compound & symmetry & functional & cell volume per atom [Å³ per atom] \\
\hline
Ba2NiSi3 & Fmmm & DFT-r2SCAN & 24.7 \\
C$_{13}$H$_{16}$N$_{2}$O$_{5}$ & P$\bar{1}$ & r2SCAN+rVV10 & 8.7 \\